DFT results

r2SCAN + SOC run on Ti2Co (space group Cmcm) finished: magnetocrystalline anisotropy energy per unit volume = 0.084 MJ/m³, magnetocrystalline anisotropy energy = 0.023 meV per magnetic atom